Relaxed structures from a DFT study of Zn on Hf's site near the interface of amorphous HfO2 on amorphous InGaZnO4

They can include metastable forms and reference structures, such as a clean host or a free molecule. Learned potentials proposed many of the starting structures, and made any amorphous part.

A periodic cell (Ga20Hf39In20O160Zn21, charge +1, net moment 1 μB), relaxed in HSE06:
260
Lattice="11 0 0 0 11 0 0 0 26.3517" pbc="T T T"
O 9.094 9.403 0.073
In 1.601 9.331 0.238
O 7.816 1.123 0.256
O 6.029 8.511 0.286
O 4.85 0.311 0.459
O 4.258 5.855 0.454
Ga 0.763 4.427 0.709
O 3.357 8.384 0.699
In 9.531 2.203 0.938
O 10.219 5.624 0.882
Zn 4.949 2.213 1.029
O 0.107 7.965 1.137
Zn 6.742 7.321 1.693
O 7.06 5.311 1.769
In 4.859 9.581 1.776
In 1.744 1.109 1.934
O 0.522 2.86 1.946
Zn 7.242 0.818 2.042
O 1.707 5.422 2.019
In 9.706 9.571 2.016
O 0.839 10.26 1.991
O 3.358 2.322 2.167
Ga 8.887 5.537 2.237
In 3.548 6.606 2.261
O 8.56 7.503 2.348
Ga 0.566 6.848 2.535
O 5.979 2.122 2.736
O 9.05 3.647 2.692
O 9.213 0.816 2.757
O 6.642 10.202 2.825
O 5.19 7.73 2.902
O 3.45 10.65 2.889
Zn 2.811 3.922 2.99
Zn 6.166 4.088 3.099
O 1.959 7.872 3.171
O 4.448 4.869 3.489
O 10.319 5.973 3.624
Ga 1.947 9.713 3.576
Zn 4.3 1.308 3.695
In 10.952 3.881 3.773
O 10.015 9.268 4.03
O 1.246 0.621 4.136
Zn 8.335 2.374 4.125
O 1.773 4.046 4.623
O 7.5 5.951 4.606
In 8.884 7.572 4.609
Ga 6.829 10.24 4.642
In 10.211 0.261 4.721
In 5.582 7.048 4.849
O 6.847 3.265 4.985
O 3.497 6.578 5.083
O 10.103 2.586 5.189
O 7.073 8.545 5.215
O 8.099 0.456 5.399
O 3.741 2.213 5.444
O 2.371 9.533 5.374
O 5.349 0.031 5.456
In 3.517 4.526 5.698
Zn 5.584 2.049 5.976
Ga 7.189 4.771 5.979
In 2.105 0.647 6.088
Ga 2.87 7.924 6.092
O 5.517 5.412 6.424
O 9.762 7.474 6.536
O 0.102 10.704 6.547
O 4.642 8.297 6.734
Ga 10.601 3.039 6.933
Zn 0.179 8.777 6.937
Ga 4.866 10.093 7.009
Ga 7.854 0.688 7.278
O 1.654 7.479 7.349
O 0.02 4.745 7.446
O 8.324 4.777 7.419
O 1.041 1.947 7.511
O 6.624 2.085 7.592
Ga 9.69 6.047 7.644
O 3.263 10.764 7.699
O 9.293 2.057 7.839
O 3.086 4.437 7.77
Zn 5.462 6.846 7.793
O 6.27 10.507 8.114
Zn 1.658 5.723 8.175
O 8.85 10.445 8.189
In 10.649 0.475 8.598
O 7.186 7.167 8.644
Zn 2.255 2.864 8.677
In 7.869 3.309 8.941
O 0.624 9.491 8.87
In 7.667 9.079 9.114
Zn 5.601 1.191 9.193
Ga 2.445 9.956 9.197
O 4.131 2.558 9.331
O 4.539 6.253 9.386
O 10.244 6.659 9.379
Ga 4.426 4.384 9.576
O 3.707 8.824 9.907
O 6.3 4.41 10.054
O 2.096 5.718 10.131
Ga 10.924 8.319 10.141
O 1.985 0.29 10.31
O 7.17 1.791 10.285
O 1.572 2.857 10.544
O 10.078 0.983 10.553
O 9.052 3.892 10.578
In 6.413 6.599 10.56
Ga 3.167 7.151 10.593
O 9.283 8.995 10.668
O 4.894 0.428 10.837
Ga 9.655 5.614 10.806
O 6.485 8.826 10.852
In 3.3 1.702 11.195
O 1.441 8.093 11.177
Ga 4.874 9.671 11.168
In 8.287 0.487 11.403
Ga 1.763 4.424 11.443
O 3.758 4.093 11.52
Zn 0.591 0.378 11.605
O 8.224 6.396 11.624
Zn 6.839 3.248 11.705
O 0.009 5.033 11.917
O 4.619 6.816 11.903
In 9.889 3.089 12.383
In 8.778 8.478 12.677
O 0.062 9.851 12.698
Ga 4.504 5.204 12.773
O 8.055 2.092 12.888
O 4.343 9.398 12.872
Ga 1.064 8.319 13.042
O 6.176 4.444 13.113
O 8.028 10.461 13.136
O 2.952 1.058 13.194
O 0.13 1.638 13.16
O 10.467 7.337 13.347
O 1.675 3.99 13.373
O 2.03 6.717 13.491
Zn 7.788 5.723 13.584
Zn 5.608 8.196 13.575
O 7.326 7.589 13.786
O 9.479 4.518 13.934
Hf 0.315 5.594 14.062
Zn 3.371 10.353 14.209
Zn 10.655 10.892 14.171
Hf 1.808 2.252 14.322
O 4.216 5.469 14.584
Hf 7.697 0.952 14.733
O 1.898 8.9 14.761
O 5.945 2.272 15.141
Hf 2.986 7.099 15.277
O 4.738 8.101 15.347
Hf 5.605 4.225 15.378
O 9.307 0.037 15.487
O 7.293 5.193 15.53
O 0.996 0.342 15.605
O 8.781 2.434 15.759
O 3.266 2.728 15.757
O 0.545 2.874 15.774
O 10.268 6.017 15.813
O 1.713 5.533 15.856
O 6.409 10.86 15.854
Hf 9.082 4.402 16.134
O 3.839 10.646 16.074
Hf 4.75 1.314 16.539
Hf 10.389 1.378 16.71
Hf 5.701 9.149 16.79
Hf 1.194 9.652 16.791
O 7.372 8.097 16.994
O 2.281 7.804 17.119
O 10.699 8.22 17.155
Hf 1.895 3.441 17.333
O 5.414 4.37 17.343
Hf 0.546 6.364 17.403
O 10.812 4.257 17.572
O 10.514 10.618 17.835
O 8.236 4.73 17.926
O 4.963 7.469 17.966
O 5.921 1.54 18.126
Hf 8.953 8.786 18.148
Hf 6.634 6.195 18.186
O 1.073 1.886 18.259
O 3.501 2.367 18.263
O 2.306 10.234 18.297
O 9.361 1.984 18.357
O 2.039 5.177 18.54
O 5.098 9.956 18.622
O 7.943 10.442 18.629
Hf 3.49 8.519 19.075
Hf 5.213 3.273 19.192
O 8.06 7.229 19.22
Hf 9.754 3.828 19.277
O 10.524 6.104 19.283
Hf 2.529 0.865 19.62
Hf 9.617 0.426 19.655
O 5.741 5.37 19.74
O 1.623 7.801 19.721
Hf 6.271 0.268 19.818
O 9.928 8.974 19.976
O 6.783 2.548 20.281
O 4.514 1.297 20.381
Hf 1.31 5.802 20.354
O 0.539 0.255 20.483
O 8.545 4.791 20.529
O 0.394 4.019 20.63
O 2.943 9.975 20.64
O 9.634 2.241 20.804
O 4.133 3.852 20.821
O 4.207 7.64 20.756
Hf 9.184 6.692 20.895
O 8.071 0.191 20.962
Hf 0.741 9.219 21.063
O 2.233 2.015 21.344
O 5.992 9.941 21.547
Hf 4.606 5.716 21.621
O 0.075 7.024 21.741
Hf 7.55 3.542 21.831
Hf 0.342 2.295 21.874
O 7.825 7.801 21.869
O 2.466 5.928 21.988
Hf 4.082 2.345 22.333
O 6.431 5.174 22.331
Hf 4.161 9.243 22.285
Hf 7.979 9.773 22.354
O 10.162 9.825 22.418
O 1.996 8.697 22.635
O 8.871 5.563 22.847
O 4.055 0.259 22.865
O 6.128 2.394 23.009
O 4.088 4.308 23.238
O 5.153 7.496 23.174
O 8.679 2.889 23.367
Hf 1.436 6.963 23.425
O 0.488 0.886 23.472
O 0.362 3.482 23.5
Hf 7.206 6.645 23.556
O 8.348 0.163 23.967
O 8.843 8.501 24.119
O 3.124 2.126 24.272
O 7.412 8.692 24.273
Hf 9.605 4.469 24.43
Hf 10.241 10.502 24.392
O 3.852 9.293 24.514
O 10.969 6.155 24.645
Hf 7.287 1.946 24.675
O 2.916 6.446 24.676
Hf 3.917 0.263 24.883
O 5.807 5.895 24.944
O 5.959 0.291 24.986
Hf 1.104 2.136 24.987
O 0.373 8.792 24.96
Hf 3.912 4.473 25.198
O 8.374 6.173 25.309
Hf 4.53 7.503 25.381
O 8.162 3.541 25.683
O 5.433 3.199 25.83
O 10.661 0.868 25.909
O 10.679 3.398 25.911
Hf 9.909 7.397 25.875
Zn 7.26 9.996 25.9
O 2.168 3.791 26.003
O 2.196 0.411 26.108
Zn 6.788 4.812 26.261

A periodic cell (Ga20Hf40In20O160Zn20), relaxed in r2SCAN:
260
Lattice="11 0 0 0 11 0 0 0 26.3517" pbc="T T T"
O 8.902 9.417 0.117
O 7.697 1.038 0.202
In 1.693 9.366 0.247
O 6.085 8.495 0.324
O 5.118 0.065 0.428
O 4.38 5.76 0.427
Ga 0.769 4.377 0.743
O 3.406 8.315 0.719
In 9.485 2.163 0.868
Zn 5.038 2.016 0.961
O 10.343 5.631 1.03
O 0.086 8.039 1.091
Zn 6.776 7.307 1.72
O 7.078 5.304 1.773
In 4.833 9.55 1.855
In 1.777 1.12 1.961
O 0.533 2.84 1.966
O 1.775 5.38 2.025
In 9.713 9.547 2.01
O 0.853 10.271 1.999
Zn 7.272 0.754 2.076
O 3.45 2.297 2.126
In 3.56 6.582 2.192
Ga 8.901 5.516 2.272
Ga 0.53 6.799 2.427
O 8.578 7.484 2.403
O 9.21 0.82 2.714
O 6.02 2.082 2.717
O 9.052 3.627 2.692
O 5.202 7.687 2.91
O 6.683 10.139 2.868
Zn 2.872 3.891 2.971
O 3.431 10.635 2.958
Zn 6.183 4.048 3.052
O 1.926 7.836 3.125
O 4.5 4.84 3.526
Ga 1.899 9.664 3.579
Zn 4.331 1.298 3.692
O 10.347 5.967 3.677
In 10.977 3.877 3.779
O 10.037 9.283 4.048
O 1.242 0.642 4.15
Zn 8.335 2.37 4.084
O 1.822 3.964 4.615
O 7.528 5.911 4.6
In 8.925 7.55 4.623
In 10.218 0.277 4.733
Ga 6.859 10.19 4.684
In 5.592 6.99 4.847
O 6.852 3.221 4.985
O 3.491 6.545 5.097
O 10.092 2.586 5.195
O 7.091 8.495 5.272
O 8.115 0.435 5.416
O 2.301 9.487 5.39
O 3.767 2.18 5.451
O 5.362 10.995 5.464
In 3.552 4.486 5.696
Zn 5.607 2.006 5.973
Ga 7.212 4.731 5.969
In 2.12 0.649 6.083
Ga 2.867 7.894 6.103
O 5.542 5.373 6.449
O 9.782 7.501 6.567
O 0.107 10.724 6.577
O 4.641 8.276 6.742
Ga 10.604 3.053 6.931
Zn 0.211 8.797 6.934
Ga 4.876 10.07 7.024
Ga 7.892 0.69 7.293
O 0.046 4.758 7.449
O 8.36 4.76 7.405
O 1.671 7.479 7.398
O 1.056 1.969 7.509
O 6.631 2.067 7.597
Ga 9.703 6.057 7.653
O 3.271 10.754 7.7
O 3.12 4.431 7.799
Zn 5.49 6.838 7.787
O 9.311 2.059 7.852
O 6.279 10.483 8.133
Zn 1.673 5.715 8.186
O 8.872 10.466 8.245
In 10.692 0.502 8.639
O 7.221 7.13 8.641
Zn 2.257 2.858 8.688
In 7.869 3.311 8.939
O 0.623 9.488 8.877
In 7.684 9.057 9.111
Zn 5.61 1.171 9.191
Ga 2.447 9.942 9.193
O 4.136 2.529 9.32
O 4.551 6.261 9.381
O 10.261 6.67 9.388
Ga 4.421 4.377 9.521
O 3.724 8.82 9.896
O 6.292 4.388 10.04
O 2.104 5.708 10.134
Ga 10.927 8.327 10.156
O 1.968 0.299 10.282
O 7.18 1.772 10.287
O 1.553 2.853 10.542
O 10.096 1.028 10.606
O 9.072 3.899 10.552
In 6.42 6.571 10.568
Ga 3.172 7.148 10.59
O 9.285 9.016 10.689
O 4.909 0.423 10.85
Ga 9.677 5.614 10.809
O 6.495 8.808 10.863
In 3.304 1.705 11.201
O 1.454 8.096 11.185
Ga 4.883 9.663 11.168
In 8.291 0.428 11.399
O 3.76 4.065 11.507
Ga 1.772 4.415 11.453
Zn 0.619 0.363 11.634
O 8.244 6.393 11.63
Zn 6.821 3.193 11.708
O 0.023 5.025 11.922
O 4.619 6.799 11.912
In 9.898 3.045 12.338
In 8.766 8.446 12.703
O 0.061 9.839 12.709
Ga 4.508 5.171 12.768
O 8.052 2.06 12.888
O 4.317 9.369 12.857
O 6.186 4.416 13.089
Ga 1.068 8.304 13.055
O 2.932 1.026 13.185
O 0.129 1.611 13.178
O 8.024 10.428 13.162
O 1.687 3.96 13.379
O 10.471 7.313 13.358
O 2.029 6.689 13.493
Zn 5.576 8.138 13.539
Zn 7.8 5.673 13.575
O 7.292 7.534 13.789
O 9.48 4.485 13.924
Hf 0.316 5.554 14.074
Zn 3.374 10.337 14.205
Zn 10.634 10.879 14.185
Hf 1.802 2.223 14.347
O 4.221 5.456 14.576
Hf 7.704 0.948 14.746
O 1.9 8.889 14.757
O 5.943 2.271 15.148
Hf 2.984 7.077 15.28
O 4.724 8.095 15.318
Hf 5.602 4.221 15.398
O 9.306 0.018 15.514
O 7.302 5.172 15.519
O 0.997 0.348 15.604
O 8.771 2.419 15.787
O 3.268 2.728 15.755
O 0.52 2.888 15.768
O 10.274 5.997 15.818
O 1.723 5.499 15.877
O 6.417 10.868 15.866
O 3.846 10.646 16.054
Hf 9.089 4.385 16.151
Hf 4.75 1.318 16.558
Hf 10.386 1.378 16.759
Hf 5.695 9.147 16.755
Hf 1.176 9.653 16.777
O 7.387 8.136 16.944
O 2.284 7.802 17.113
O 10.693 8.215 17.121
Hf 1.895 3.461 17.33
O 5.394 4.394 17.35
Hf 0.541 6.368 17.425
O 10.801 4.242 17.604
O 8.226 4.73 17.929
O 4.969 7.471 17.931
O 10.499 10.606 17.854
O 5.928 1.572 18.136
Hf 8.951 8.82 18.112
O 1.066 1.88 18.227
Hf 6.637 6.205 18.195
O 3.491 2.376 18.264
O 2.296 10.257 18.256
O 9.343 1.965 18.399
O 2.045 5.18 18.55
O 5.078 9.978 18.577
O 7.932 10.456 18.656
Hf 3.477 8.525 19.023
Hf 5.21 3.322 19.226
O 8.051 7.268 19.196
Hf 9.729 3.83 19.313
O 10.534 6.127 19.278
Hf 2.514 0.886 19.598
Hf 9.559 0.418 19.735
O 1.609 7.812 19.685
Hf 6.231 0.271 19.807
O 5.781 5.404 19.758
O 9.937 8.918 19.945
O 6.818 2.71 20.27
O 4.528 1.352 20.388
Hf 1.312 5.808 20.373
O 0.532 0.267 20.458
O 8.579 4.889 20.537
O 0.382 4.031 20.639
O 2.909 9.995 20.595
O 4.18 7.66 20.677
O 9.64 2.227 20.829
O 4.12 3.922 20.841
Hf 9.211 6.806 20.885
O 7.965 0.227 21.013
Hf 0.733 9.221 21.019
O 2.224 2.061 21.291
O 5.874 9.952 21.479
Hf 4.601 5.836 21.688
O 0.094 7.08 21.741
Hf 7.471 3.771 21.842
Hf 0.346 2.271 21.872
O 7.837 7.903 21.868
O 2.432 5.945 22.024
Hf 4.044 2.416 22.325
Hf 4.057 9.278 22.272
O 10.057 9.918 22.32
O 6.468 5.432 22.39
Hf 7.761 9.815 22.453
O 1.954 8.755 22.614
O 3.914 0.292 22.844
O 6.065 2.587 22.933
O 8.947 5.65 22.868
O 4.685 7.433 23.12
O 4.079 4.378 23.275
O 0.542 0.837 23.446
O 8.585 2.991 23.357
O 0.335 3.437 23.508
Hf 1.468 6.998 23.47
Hf 7.445 6.885 23.689
O 8.339 0.054 24.125
O 6.655 8.886 24.104
O 9.117 8.34 24.175
O 3.13 2.192 24.28
Hf 10.28 10.368 24.278
Hf 9.631 4.473 24.431
O 5.959 0.482 24.552
Hf 7.157 2.111 24.622
O 3.792 9.362 24.588
O 0.05 6.096 24.666
O 2.878 6.414 24.797
Hf 3.974 0.326 24.865
O 5.97 6.091 24.927
Hf 1.085 2.077 24.998
O 0.54 8.808 24.955
Hf 3.845 4.439 25.229
Hf 4.558 7.527 25.282
O 8.481 6.097 25.39
Hf 7.037 10.106 25.713
O 5.468 3.153 25.783
O 8.18 3.528 25.776
Hf 9.953 7.455 25.759
O 10.647 0.799 25.875
O 10.678 3.375 25.917
O 2.154 3.727 26.038
O 2.274 0.487 26.169
Zn 6.777 4.876 26.246
